First-principles data

| crystal | case | theory | remark | result |
|---|---|---|---|---|
| a-InZnO (In:Zn = 1:1) | O atom (neighbours Zn at 2.02 Å (which has 5 O), In at 2.17 Å (5 O), In at 2.18 Å (5 O), Zn at 2.29 Å (4 O); 2.66 Å from the defect) at an O vacancy (charge 0; the missing O was bonded to 2 In and 2 Zn; nearest metals In at 1.7 Å, In at 2.0 Å, Zn at 2.1 Å, Zn at 2.5 Å and In at 3.6 Å) | LAK ΔSCF on r2SCAN geometries | not checked against measurements; a learned potential made the glass | core-level O 1s binding-energy shift (relative to its element's mean in the defect-free film) -0.07 eV |
| bare wurtzite ZnO(10-10) surface | O atom (bonded to Mo, and to Zn of the surface) of intact adsorbed MoO2Cl2, 0.75 nm⁻² coverage | r2SCAN ΔSCF on r2SCAN+rVV10 geometries | not checked against measurements; partly dissociated, with a bond stretched by over 18%; at best metastable, as a reacted form is lower; less sure, as electrons probably drifted into a level that the hole pulls down | core-level O 1s binding-energy shift (relative to O bonded to Mo in gaseous MoO2Cl2) -2.01 eV; final-state (screening) part of the O 1s shift (relative to O bonded to Mo in gaseous MoO2Cl2) -1.52 eV |
| Mo(110)/monoclinic HfO<sub>2</sub>(010)/Mo(110) with an excess of 5.6 O atoms nm⁻² | O atom (bonded to 4 Hf at 2.15 to 2.33 Å; 2.4 Å from the defect's centre; 4.1 Å into the monoclinic HfO2(010) from the electrode's outer plane) at H on O's site (1.8 Å into the monoclinic HfO2(010) from the electrode's outer plane) in a stack | r2SCAN ΔSCF | atoms' shifts narrowly missed their lab check; one small model of the interface; the shift's zero is unsure by a few tenths of an eV | core-level O 1s binding-energy shift (relative to the mean line 3 to 5.5 Å from the metal in the monoclinic HfO2(010) without the defect) 0.28 eV |
| a-In–Ga–Zn–O with cation ratio In:Ga:Zn = 1:2:1 | O atom (of those within 4 Å) whose 1s level changes most at an O vacancy (charge +2) | LAK ΔSCF on r2SCAN geometries | not checked against measurements; a learned potential made the glass; without the cell's charged background, about 0.2 eV higher per unit of positive charge; some sites aren't minima in HSE06; some sites include a lasting rearrangement of the glass | core-level O 1s binding-energy shift (relative to its element's mean in the defect-free film, mean over 34 sites) 0.48 eV; core-level O 1s binding-energy shift (relative to its element's mean in the defect-free film, lowest of 34 sites) -0.49 eV; core-level O 1s binding-energy shift (relative to its element's mean in the defect-free film, highest of 34 sites) 1.46 eV; core-level O 1s binding-energy shift (relative to its element's mean in the defect-free film, mean over the 6 sites where it's bonded to 2 Ga and 1 Zn) 0.57 eV; core-level O 1s binding-energy shift (relative to its element's mean in the defect-free film, mean over the 3 sites where it's bonded to 2 Ga and 2 Zn) 0.75 eV; core-level O 1s binding-energy shift (relative to its element's mean in the defect-free film, mean over the 3 sites where it's bonded to 3 Ga) 0.86 eV |
| a-In–Ga–Zn–O with cation ratio In:Ga:Zn = 1:1:2 | random atom, pristine | r2SCAN ΔSCF | not checked against measurements; a learned potential made the glass | core-level O 1s binding-energy shift (relative to its element's mean in the defect-free film, mean over 64 sites) -0.04 eV; core-level O 1s binding-energy shift (relative to its element's mean in the defect-free film, lowest of 64 sites) -1.00 eV; core-level O 1s binding-energy shift (relative to its element's mean in the defect-free film, highest of 64 sites) 1.47 eV; scatter (1σ) of the core-level O 1s binding-energy shift (over 64 sites) 0.43 eV; core-level O 1s binding-energy shift (relative to its element's mean in the defect-free film, mean over the 5 sites where it's bonded to 2 Ga and 1 Zn) 0.34 eV |
| a-InGaO (In:Ga = 1:5) | O atom (of a hydroxyl; neighbours Ga at 2.19 Å (which has 6 O), In at 2.25 Å (5 O), In at 2.31 Å (6 O); H at 0.971 Å; 0.97 Å from the defect) at interstitial H (charge +1; as a hydroxyl; nearest metals Ga at 2.5 Å, In at 2.6 Å, Ga at 2.6 Å, In at 2.6 Å and Ga at 2.7 Å) | r2SCAN ΔSCF | a learned potential made the glass; without the cell's charged background, about 0.2 eV higher per unit of positive charge | core-level O 1s binding-energy shift (relative to its element's mean in the defect-free film) 1.45 eV |
| amorphous In-Ga-Zn oxide (In:Ga:Zn = 10:1:1) | O atom (neighbours In at 2.05 Å (which has 5 O), In at 2.07 Å (6 O), In at 2.12 Å (5 O)), defect-free, quenched sample 5 | r2SCAN ΔSCF | not checked against measurements; a learned potential made the glass | core-level O 1s binding-energy shift (relative to its element's mean in the defect-free film) 0.18 eV |
| bare (111)-oriented copper surface | O atom (in C11H10Co2O5; bonded to C; O-C 1.16 Å; one of 4 alike) of the adsorbed product of the step CCTBA → CO* + C11H10Co2O5* (CCTBA dissociates at its Co-C bond), 1.14 nm⁻² coverage | r2SCAN ΔSCF on r2SCAN+rVV10 geometries | not checked against measurements; the product may have lower forms | core-level O 1s binding-energy shift (relative to O bonded to C in gaseous CCTBA, after adding the adsorbate-free surface's work function) -2.80 eV; initial-state part of the O 1s shift (relative to O bonded to C in gaseous CCTBA, after adding the adsorbate-free surface's work function) -0.37 eV; final-state (screening) part of the O 1s shift (relative to O bonded to C in gaseous CCTBA, after adding the adsorbate-free surface's work function) -2.43 eV |
| a-InGaO (In:Ga = 2:1) | O atom (of a hydroxyl; neighbours In at 2.19 Å (which has 6 O), In at 2.20 Å (6 O), In at 2.34 Å (4 O); H at 0.974 Å; 0.97 Å from the defect) at interstitial H (charge -1; as a hydroxyl; nearest metals In at 2.5 Å, Ga at 2.6 Å, In at 2.6 Å, In at 2.7 Å and In at 3.3 Å) | HSE06 ΔSCF on r2SCAN geometries | a learned potential made the glass; metals trap two of the electrons, and in HSE06 such forms are almost never as stable as charge +1; without the cell's charged background, about 0.2 eV higher per unit of positive charge | core-level O 1s binding-energy shift (relative to its element's mean in the defect-free film) 0.96 eV |
| amorphous In-Ga-Zn oxide (In:Ga:Zn = 3:2:1) | O atom (neighbours Ga at 1.84 Å (which has 5 O), In at 2.03 Å (5 O), In at 2.15 Å (6 O)), defect-free, quenched sample 4 | r2SCAN ΔSCF | not checked against measurements; a learned potential made the glass | core-level O 1s binding-energy shift (relative to its element's mean in the defect-free film) -0.15 eV |
| baddeleyite-type HfO<sub>2</sub> | interstitial tungsten (W<sub>i</sub>), charge 0, atom: O with 3 Hf at 2.13 to 2.17 Å and 1 W at 2.17 Å, 2.2 Å from the defect | HSE06 ΔSCF on r2SCAN geometries | such values missed their lab check; the ground state's spin is unsure | core-level O 1s binding-energy shift (relative to the same site in the perfect crystal) 0.50 eV; core-level O 1s binding-energy shift (relative to the mean over O's sites in the perfect crystal) 0.24 eV |
| SiO<sub>2</sub> on (1-100)-oriented SiC (4H polytype) | O atom (bonded to 2 Si at 1.65 Å with an angle of 116°; bonded to the added Si; 1.6 Å into the amorphous SiO2 from the interface) at Si on C's site (charge 0; 0.2 Å into the amorphous SiO2 from the interface) in a stack | HSE06 ΔSCF | atoms' shifts narrowly missed their lab check; one small model of the interface | core-level O 1s binding-energy shift (relative to the same atom without the defect) -0.31 eV |
| low-density amorphous InGaZnO<sub>4</sub> (5.24 g/cm³) | O atom (neighbours Ga at 1.81 Å (which has 4 O), In at 2.06 Å (5 O), In at 2.11 Å (6 O); 2.13 Å from the defect) at an O vacancy (charge +2; the missing O was bonded to 1 In, 1 Ga and 1 Zn; nearest metals Ga at 2.4 Å, In at 2.5 Å, Zn at 2.6 Å, Ga at 2.8 Å and Zn at 3.3 Å) | r2SCAN ΔSCF | not checked against measurements; a learned potential made the glass; without the cell's charged background, about 0.2 eV higher per unit of positive charge | core-level O 1s binding-energy shift (relative to its element's mean in the defect-free film) 0.63 eV |
| a-In–Ga–Zn–O with cation ratio In:Ga:Zn = 5:1:6 | O atom (neighbours Zn at 1.92 Å (which has 3 O), Zn at 1.94 Å (4 O), Zn at 2.00 Å (4 O), In at 2.10 Å (5 O); 3.43 Å from the defect) at interstitial H (charge -1; as H on metal; nearest metals Zn at 1.6 Å, Zn at 1.9 Å, In at 2.0 Å, Zn at 2.2 Å and In at 3.4 Å) | r2SCAN ΔSCF | not checked against measurements; a learned potential made the glass; usually not the lowest form at this charge; without the cell's charged background, about 0.2 eV higher per unit of positive charge | core-level O 1s binding-energy shift (relative to its element's mean in the defect-free film) 0.83 eV |
| amorphous HfO2 on amorphous InGaZnO4 | O atom (bonded to 2 Zn at 1.90 Å and 1 In at 2.01 Å; 2.5 Å from the defect's centre; 0.3 Å into the amorphous InGaZnO4 from the interface) at an O vacancy (charge 0; 2.4 Å into the amorphous InGaZnO4 from the interface) in a stack | r2SCAN ΔSCF on HSE06 geometries | atoms' shifts narrowly missed their lab check; one small model of the interface; includes a wider rearrangement of the stack; atoms move off their sites | core-level O 1s binding-energy shift (relative to the same atom without the defect) 0.25 eV |
| a-In–Ga–Zn–O with cation ratio In:Ga:Zn = 2:3:1 | O atom (neighbours Ga at 1.82 Å (which has 4 O), Ga at 1.82 Å (4 O), Zn at 2.15 Å (5 O); 2.85 Å from the defect) at interstitial H (charge -1; as H on metal; nearest metals In at 1.8 Å, In at 2.1 Å, Ga at 2.7 Å, Ga at 2.8 Å and In at 3.2 Å) | LAK ΔSCF on r2SCAN geometries | not checked against measurements; a learned potential made the glass; the structure isn't a minimum in HSE06; usually not the lowest form at this charge; includes a lasting rearrangement of the glass; without the cell's charged background, about 0.2 eV higher per unit of positive charge | core-level O 1s binding-energy shift (relative to its element's mean in the defect-free film) 0.12 eV |
| amorphous Si<sub>3</sub>N<sub>4</sub> terminated with 4.3 F and 4.3 NH per nm² | O atom (in O2; bonded to O, and to N of the surface) of reacted O2 (split into O (on N) and O (on Si)), 0.86 nm⁻² coverage | HSE06 ΔSCF on r2SCAN+rVV10 geometries | not checked against measurements; one small patch, and a learned potential made the glass; the surface is metastable, as it has a lower form; other products may be lower; less sure, as electrons probably drifted into a level that the hole pulls down | core-level O 1s binding-energy shift (relative to O bonded to 2 H in gaseous H2O) -0.87 eV |
| hydroxyl-terminated hexagonal La<sub>2</sub>O<sub>3</sub>(0001) with a surface OH density of 10.0 nm⁻² | O atom (in CHO2; bonded to C, and to La of the surface; accepting an H bond from O) of the adsorbed product of the step OH* + HCOOH → O2CH* + H2O, 0.83 nm⁻² coverage | PBEsol ΔSCF on r2SCAN+rVV10 geometries | its lab check passed, but had no case like this; one of several forms of this termination; the surface is metastable, as it has a lower form; the substrate's O line converged slowly; the product may have lower forms; a little less sure, as it converged slowly | core-level O 1s binding-energy shift (relative to the substrate's own line) 3.60 eV |
| amorphous HfO<sub>2</sub> film on a monolayer of WS<sub>2</sub> | O atom (bonded to 3 Hf at 2.02 to 2.07 Å; 5.0 Å from the defect's centre; 4.8 Å into the amorphous HfO2 from the other interface) at an O vacancy (charge 0; 4.2 Å into the amorphous HfO2 from the interface) in a stack | r2SCAN ΔSCF on HSE06+D3(BJ) geometries | atoms' shifts narrowly missed their lab check; one small model of the interface | core-level O 1s binding-energy shift (relative to the same atom without the defect) 0.01 eV |
| Al<sub>2</sub>O<sub>3</sub> on InGa<sub>3</sub>Zn<sub>2</sub>O<sub>8</sub> (both amorphous) | O atom (bonded to 1 H at 0.98 Å and 2 Al at 1.78 to 1.87 Å; bonded to the added H; 2.4 Å into the amorphous Al2O3 from the interface) at an O vacancy with added 2 H (charge +4; 1.1 Å into the amorphous Al2O3 from the interface) in a stack | PBEsol ΔSCF on HSE06 geometries | atoms' shifts narrowly missed their lab check; one small model of the interface; includes a wider rearrangement of the stack; an unsure alignment; atoms move off their sites; the passivant doesn't stay bonded at the defect | core-level O 1s binding-energy shift (relative to the mean line inside the amorphous Al2O3 without the defect) 3.13 eV; initial-state part of the O 1s shift (relative to the mean line inside the amorphous Al2O3 without the defect) 2.76 eV; final-state (screening) part of the O 1s shift (relative to the mean line inside the amorphous Al2O3 without the defect) 0.37 eV |
| amorphous HfO2 on amorphous InGa3Zn2O8 | O atom (bonded to 1 H at 0.96 Å, 1 Zn at 1.99 Å, 1 In at 2.17 Å and 1 Hf at 2.36 Å; bonded to the added H; 0.1 Å into the amorphous InGa3Zn2O8 from the interface) at a Ga vacancy with added 2 H (charge +2; spin moment 1 μB; 2.3 Å into the amorphous InGa3Zn2O8 from the interface) in a stack | PBEsol ΔSCF on HSE06 geometries | atoms' shifts narrowly missed their lab check; one small model of the interface; the mean of any spin-split line; includes a wider rearrangement of the stack; an unsure alignment; atoms move off their sites; the passivant doesn't stay bonded at the defect | core-level O 1s binding-energy shift (relative to the same atom without the defect) 2.18 eV |
| clean surface of Al<sub>2</sub>O<sub>3</sub> in the amorphous phase | O atom (in C2H3O2; bonded to C; accepting an H bond from O) of reacted acetic acid (split into C2H3O2 (on Al) and H (on O)), 0.90 nm⁻² coverage | HSE06 ΔSCF on r2SCAN+rVV10 geometries | not checked against measurements; one small patch, and a learned potential made the glass; other products may be lower | core-level O 1s binding-energy shift (relative to O bonded to C in gaseous AcOH) -0.62 eV |
| orthorhombic Hf0.5Zr0.5O2(100) on amorphous SiO2 | O atom (bonded to 1 Zr at 1.91 Å and 1 Hf at 1.95 Å with an angle of 154°; 2.2 Å from the defect's centre; 0.8 Å into the orthorhombic Hf0.5Zr0.5O2 from the interface) at an O vacancy (charge +2; 3.0 Å into the orthorhombic Hf0.5Zr0.5O2 from the interface) in a stack | r2SCAN ΔSCF on HSE06 geometries | atoms' shifts narrowly missed their lab check; one small model of the interface; the alloy is an ordered stand-in | core-level O 1s binding-energy shift (relative to the mean line inside the orthorhombic Hf0.5Zr0.5O2 without the defect) -0.15 eV |
| atomistic model 2 of the all-amorphous SiO<sub>2</sub>-on-InGaZnO<sub>4</sub> stack | O atom (bonded to 1 H at 1.01 Å, 1 Ga at 1.89 Å and 1 In at 2.19 Å; bonded to the added H; 4.7 Å into the amorphous InGaZnO4 from the interface) at Al on Ga's site with added H (charge +1; 6.3 Å into the amorphous InGaZnO4 from the interface) in a stack | HSE06 ΔSCF | atoms' shifts narrowly missed their lab check; one small model of the interface; includes a wider rearrangement of the stack | core-level O 1s binding-energy shift (relative to the mean line inside the amorphous InGaZnO4 without the defect) 1.41 eV |